Computed values

At the r2SCAN+rVV10 level, Pb3HgBr6 (P-3m1) shows a calculated band gap of 1.0 eV.